{"formula": "SiC", "sg": "P6₃mc", "case": "mode I cleavage on (101̄1), 4H polytype, cleaved between atomic layers 0.48 Å apart, giving one Si-terminated and one C-terminated surface", "xc": "DFT-r2SCAN", "rigid decohesion energy at an opening of 0.15 Å [J m-2]": 0.286, "rigid decohesion energy at an opening of 0.3 Å [J m-2]": 0.964, "rigid decohesion energy at an opening of 0.45 Å [J m-2]": 1.844, "rigid decohesion energy at an opening of 0.6 Å [J m-2]": 2.807, "rigid decohesion energy at an opening of 0.8 Å [J m-2]": 4.092, "rigid decohesion energy at an opening of 1.05 Å [J m-2]": 5.532}
{"formula": "Mo", "sg": "Im3̄m", "case": "decohesion at a (110) layer of interstitial hydrogen atoms, H areal density 3.56 nm⁻², i.e. 1 per 4 in-plane primitive cells, uncharged cell, interlayer spacing 2.23 Å at the cut", "xc": "DFT-r2SCAN", "rigid decohesion energy at an opening of 0.25 Å [J m-2]": 0.396, "rigid decohesion energy at an opening of 0.45 Å [J m-2]": 1.043, "rigid decohesion energy at an opening of 0.57 Å [J m-2]": 1.474, "rigid decohesion energy at an opening of 0.65 Å [J m-2]": 1.763, "rigid decohesion energy at an opening of 0.9 Å [J m-2]": 2.622, "rigid decohesion energy at an opening of 1.4 Å [J m-2]": 3.941}
{"formula": "Cu", "sg": "Fm3̄m", "case": "cleavage along a (100) plane doped with Sn at Cu sites, Sn areal density 3.92 nm⁻², i.e. 1 per 4 in-plane primitive cells, uncharged cell, interlayer spacing 1.79 Å at the cut", "xc": "DFT-r2SCAN", "rigid decohesion energy at an opening of 2.2 Å [J m-2]": 2.543, "rigid separation energy in the large-separation limit [J m-2]": 2.807}
{"formula": "Al", "sg": "Fm3̄m", "case": "mode I cleavage on (211), cleaved between atomic layers spaced 0.81 Å apart", "xc": "DFT-r2SCAN", "rigid decohesion energy at an opening of 1.05 Å [J m-2]": 1.187, "rigid decohesion energy at an opening of 1.4 Å [J m-2]": 1.492, "rigid decohesion energy at an opening of 1.9 Å [J m-2]": 1.789, "rigid decohesion energy at an opening of 2.6 Å [J m-2]": 2.031, "rigid decohesion energy at an opening of 3.6 Å [J m-2]": 2.181, "rigid separation energy in the large-separation limit [J m-2]": 2.241}
{"formula": "Ir", "sg": "Fm3̄m", "case": "mode I cleavage on (311), cleaved between atomic layers spaced 1.16 Å apart", "xc": "DFT-r2SCAN", "rigid decohesion energy at an opening of 1.05 Å [J m-2]": 3.596, "rigid decohesion energy at an opening of 1.4 Å [J m-2]": 4.628, "rigid decohesion energy at an opening of 1.9 Å [J m-2]": 5.640, "rigid decohesion energy at an opening of 2.6 Å [J m-2]": 6.337, "rigid decohesion energy at an opening of 3.6 Å [J m-2]": 6.656, "rigid separation energy in the large-separation limit [J m-2]": 6.747}
{"formula": "molybdenum silicide MoSi₂", "sg": "I4/mmm", "case": "mode I cleavage on (110), C11b crystal, both fracture surfaces (Mo+Si)-terminated, layer spacing 2.26 Å at the cleavage plane", "xc": "DFT-r2SCAN", "rigid decohesion energy at an opening of 1.05 Å [J m-2]": 3.015, "rigid decohesion energy at an opening of 1.4 Å [J m-2]": 3.730, "rigid decohesion energy at an opening of 1.9 Å [J m-2]": 4.256, "rigid decohesion energy at an opening of 2.6 Å [J m-2]": 4.547, "rigid decohesion energy at an opening of 3.6 Å [J m-2]": 4.689, "rigid separation energy in the large-separation limit [J m-2]": 4.742}
{"formula": "Si", "sg": "Fd3̄m", "case": "cleavage along a (100) plane doped with In at Si sites, In areal density 1.69 nm⁻², i.e. 1 per 4 in-plane primitive cells, uncharged cell, interlayer spacing 1.36 Å at the cut", "xc": "DFT-r2SCAN", "rigid separation energy in the large-separation limit [J m-2]": 4.261}
{"formula": "Co", "sg": "P63/mmc", "case": "cleavage through a sheet of Li on Co sites in the (0001) plane, 4.78 Li per nm² or 1 per 4 primitive cells of the plane, neutral cell, cut between atomic planes 1.98 Å apart", "xc": "DFT-PBEsol", "rigid decohesion energy at an opening of 0.25 Å [J m-2]": 0.374, "rigid decohesion energy at an opening of 0.45 Å [J m-2]": 0.957, "rigid decohesion energy at an opening of 0.55 Å [J m-2]": 1.281, "rigid decohesion energy at an opening of 0.65 Å [J m-2]": 1.606, "rigid decohesion energy at an opening of 0.9 Å [J m-2]": 2.364, "rigid decohesion energy at an opening of 1.4 Å [J m-2]": 3.491}
{"formula": "magnesium oxide MgO", "sg": "Fm3̄m", "case": "mode I cleavage on (110), cleaved between atomic layers 1.48 Å apart, each surface terminated by both Mg and O", "xc": "DFT-r2SCAN", "rigid decohesion energy at an opening of 1.05 Å [J m-2]": 3.070, "rigid decohesion energy at an opening of 1.4 Å [J m-2]": 3.892, "rigid decohesion energy at an opening of 1.9 Å [J m-2]": 4.621, "rigid decohesion energy at an opening of 2.6 Å [J m-2]": 5.100, "rigid decohesion energy at an opening of 3.6 Å [J m-2]": 5.321, "rigid separation energy in the large-separation limit [J m-2]": 5.388}
{"formula": "intermetallic AuAl₂", "sg": "Fm3̄m", "case": "mode I cleavage on (111), fluorite lattice, both fracture surfaces ending in Al layers, originally 1.73 Å apart", "xc": "DFT-r2SCAN", "rigid decohesion energy at an opening of 0.15 Å [J m-2]": 0.087, "rigid decohesion energy at an opening of 0.3 Å [J m-2]": 0.286, "rigid decohesion energy at an opening of 0.45 Å [J m-2]": 0.535, "rigid decohesion energy at an opening of 0.49 Å [J m-2]": 0.605, "rigid decohesion energy at an opening of 0.6 Å [J m-2]": 0.781, "rigid decohesion energy at an opening of 0.8 Å [J m-2]": 1.112}
{"formula": "Si3N4", "sg": "P63/m", "case": "cleavage on the (11-20) plane, β-Si3N4-type structure, a cut that shares one atomic plane's atoms between the two sides, with N outermost on both sides", "xc": "DFT-r2SCAN", "remark": "this cut was chosen for its relaxed work, and a flat one may break fewer bonds", "rigid decohesion energy at an opening of 1.4 Å [J m-2]": 6.288, "rigid decohesion energy at an opening of 1.9 Å [J m-2]": 7.184, "rigid decohesion energy at an opening of 2.6 Å [J m-2]": 7.620, "rigid decohesion energy at an opening of 3.6 Å [J m-2]": 7.751, "rigid separation energy in the large-separation limit [J m-2]": 7.784}
{"formula": "TaN", "sg": "P-6m2", "case": "cleavage on the (10-10) plane, WC-type structure, cut between atomic planes 1.70 Å apart, with N outermost on one side and Ta on the other", "xc": "DFT-r2SCAN", "rigid decohesion energy at an opening of 1.05 Å [J m-2]": 5.224, "rigid decohesion energy at an opening of 1.4 Å [J m-2]": 6.220, "rigid decohesion energy at an opening of 1.9 Å [J m-2]": 6.671, "rigid decohesion energy at an opening of 2.6 Å [J m-2]": 6.826, "rigid decohesion energy at an opening of 3.6 Å [J m-2]": 6.908, "rigid separation energy in the large-separation limit [J m-2]": 6.956}
{"formula": "calcium fluoride CaF₂", "sg": "Fm3̄m", "case": "mode I cleavage on (111), fluorite lattice, both fracture surfaces ending in F layers, originally 1.57 Å apart", "xc": "DFT-r2SCAN", "rigid decohesion energy at an opening of 1.05 Å [J m-2]": 0.716, "rigid decohesion energy at an opening of 1.4 Å [J m-2]": 0.839, "rigid decohesion energy at an opening of 1.9 Å [J m-2]": 0.930, "rigid decohesion energy at an opening of 2.6 Å [J m-2]": 0.976, "rigid decohesion energy at an opening of 3.6 Å [J m-2]": 0.992, "rigid separation energy in the large-separation limit [J m-2]": 0.996}
{"formula": "indium antimonide InSb", "sg": "F4̄3m", "case": "mode I cleavage on (110), cleaved between atomic layers 2.32 Å apart, each surface terminated by both In and Sb", "xc": "DFT-r2SCAN", "rigid decohesion energy at an opening of 0.15 Å [J m-2]": 0.036, "rigid decohesion energy at an opening of 0.3 Å [J m-2]": 0.125, "rigid decohesion energy at an opening of 0.45 Å [J m-2]": 0.248, "rigid decohesion energy at an opening of 0.6 Å [J m-2]": 0.387, "rigid decohesion energy at an opening of 0.69 Å [J m-2]": 0.473, "rigid decohesion energy at an opening of 0.8 Å [J m-2]": 0.578}
{"formula": "RuAl", "sg": "Pm-3m", "case": "cleavage on the (210) plane, cut between atomic planes 0.67 Å apart, with Ru outermost on one side and Al on the other", "xc": "DFT-r2SCAN", "remark": "r2SCAN probably overstates the clean faces' magnetism", "rigid decohesion energy at an opening of 0.15 Å [J m-2]": 0.147, "rigid decohesion energy at an opening of 0.3 Å [J m-2]": 0.508, "rigid decohesion energy at an opening of 0.45 Å [J m-2]": 0.987, "rigid decohesion energy at an opening of 0.6 Å [J m-2]": 1.518, "rigid decohesion energy at an opening of 0.8 Å [J m-2]": 2.213, "rigid decohesion energy at an opening of 1.05 Å [J m-2]": 3.017}
{"formula": "intermetallic VAl₃", "sg": "I4/mmm", "case": "mode I cleavage on (001), D022 structure, cut between atomic planes 2.06 Å apart, with Al outermost on one side and V and Al on the other", "xc": "DFT-r2SCAN", "remark": "r2SCAN probably overstates the clean faces' magnetism", "rigid decohesion energy at an opening of 0.15 Å [J m-2]": 0.113, "rigid decohesion energy at an opening of 0.3 Å [J m-2]": 0.398, "rigid decohesion energy at an opening of 0.45 Å [J m-2]": 0.773, "rigid decohesion energy at an opening of 0.6 Å [J m-2]": 1.192, "rigid decohesion energy at an opening of 0.64 Å [J m-2]": 1.306, "rigid decohesion energy at an opening of 0.8 Å [J m-2]": 1.758}
{"formula": "titanium nitride TiN", "sg": "Fm3̄m", "case": "mode I cleavage on (311), interlayer spacing 0.64 Å at the cut, N termination on one face and Ti on the other", "xc": "DFT-r2SCAN", "remark": "r2SCAN probably overstates the clean faces' magnetism", "rigid decohesion energy at an opening of 0.15 Å [J m-2]": 0.221, "rigid decohesion energy at an opening of 0.3 Å [J m-2]": 0.729, "rigid decohesion energy at an opening of 0.45 Å [J m-2]": 1.366, "rigid decohesion energy at an opening of 0.52 Å [J m-2]": 1.678, "rigid decohesion energy at an opening of 0.6 Å [J m-2]": 2.036, "rigid decohesion energy at an opening of 0.8 Å [J m-2]": 2.889}
{"formula": "intermetallic NbAl₃", "sg": "I4/mmm", "case": "mode I cleavage on (110), D022 structure, cut between atomic planes 1.35 Å apart, with Al outermost on one side and Nb and Al on the other", "xc": "DFT-r2SCAN", "remark": "r2SCAN probably overstates the clean faces' magnetism", "rigid decohesion energy at an opening of 1.05 Å [J m-2]": 2.702, "rigid decohesion energy at an opening of 1.4 Å [J m-2]": 3.427, "rigid decohesion energy at an opening of 1.9 Å [J m-2]": 4.000, "rigid decohesion energy at an opening of 2.6 Å [J m-2]": 4.320, "rigid decohesion energy at an opening of 3.6 Å [J m-2]": 4.472, "rigid separation energy in the large-separation limit [J m-2]": 4.539}
{"formula": "aluminum nitride AlN", "sg": "P6₃mc", "case": "cleavage along a (101̄0) plane doped with Y at Al sites, B4 structure, planar density of yttrium atoms 1.62/nm², equivalent to 1 in 4 primitive cells of the plane, zero net cell charge, atomic layers 1.79 Å apart at the cleavage plane, each half ending in Al and N", "xc": "DFT-r2SCAN", "rigid decohesion energy at an opening of 0.25 Å [J m-2]": 0.541, "rigid decohesion energy at an opening of 0.45 Å [J m-2]": 1.332, "rigid decohesion energy at an opening of 0.65 Å [J m-2]": 2.149, "rigid decohesion energy at an opening of 0.9 Å [J m-2]": 3.055, "rigid decohesion energy at an opening of 1.4 Å [J m-2]": 4.320, "rigid decohesion energy at an opening of 2.2 Å [J m-2]": 5.216}
{"formula": "Rh", "sg": "Fm3̄m", "case": "cleavage along a (111) plane doped with Li at Rh sites, Li areal density 4.0 nm⁻², i.e. 1 per 4 in-plane primitive cells, uncharged cell, interlayer spacing 2.19 Å at the cut", "xc": "DFT-r2SCAN", "rigid decohesion energy at an opening of 2.2 Å [J m-2]": 4.065, "rigid separation energy in the large-separation limit [J m-2]": 4.410}
{"formula": "gallium nitride GaN", "sg": "P6₃mc", "case": "mode I cleavage on (112̄0), WZ, layer spacing at cut 1.59 Å, both faces Ga–N terminated", "xc": "DFT-r2SCAN", "rigid decohesion energy at an opening of 1.05 Å [J m-2]": 3.178, "rigid decohesion energy at an opening of 1.4 Å [J m-2]": 3.870, "rigid decohesion energy at an opening of 1.9 Å [J m-2]": 4.383, "rigid decohesion energy at an opening of 2.6 Å [J m-2]": 4.667, "rigid decohesion energy at an opening of 3.6 Å [J m-2]": 4.782, "rigid separation energy in the large-separation limit [J m-2]": 4.809}
{"formula": "ruthenium silicide RuSi", "sg": "Pm3̄m", "case": "mode I cleavage on (111), interlayer spacing 0.84 Å at the cut, Ru termination on one face and Si on the other", "xc": "DFT-r2SCAN", "rigid decohesion energy at an opening of 0.15 Å [J m-2]": 0.155, "rigid decohesion energy at an opening of 0.3 Å [J m-2]": 0.516, "rigid decohesion energy at an opening of 0.45 Å [J m-2]": 0.971, "rigid decohesion energy at an opening of 0.6 Å [J m-2]": 1.442, "rigid decohesion energy at an opening of 0.8 Å [J m-2]": 2.016, "rigid decohesion energy at an opening of 1.05 Å [J m-2]": 2.637}
{"formula": "intermetallic TiAl", "sg": "P4/mmm", "case": "mode I cleavage on (111), L10 phase, interplanar spacing 2.31 Å at the cut, each face terminated by both Ti and Al", "xc": "DFT-r2SCAN", "remark": "r2SCAN probably overstates the clean faces' magnetism", "rigid decohesion energy at an opening of 1.05 Å [J m-2]": 1.995, "rigid decohesion energy at an opening of 1.4 Å [J m-2]": 2.541, "rigid decohesion energy at an opening of 1.9 Å [J m-2]": 3.013, "rigid decohesion energy at an opening of 2.6 Å [J m-2]": 3.325, "rigid decohesion energy at an opening of 3.6 Å [J m-2]": 3.472, "rigid separation energy in the large-separation limit [J m-2]": 3.518}
{"formula": "niobium carbide NbC", "sg": "Fm3̄m", "case": "mode I cleavage on (111), interlayer spacing 1.29 Å at the cut, C termination on one face and Nb on the other", "xc": "DFT-r2SCAN", "rigid decohesion energy at an opening of 1.05 Å [J m-2]": 5.400, "rigid decohesion energy at an opening of 1.4 Å [J m-2]": 7.107, "rigid decohesion energy at an opening of 1.9 Å [J m-2]": 8.571, "rigid decohesion energy at an opening of 2.6 Å [J m-2]": 9.408, "rigid decohesion energy at an opening of 3.6 Å [J m-2]": 9.736, "rigid separation energy in the large-separation limit [J m-2]": 9.885}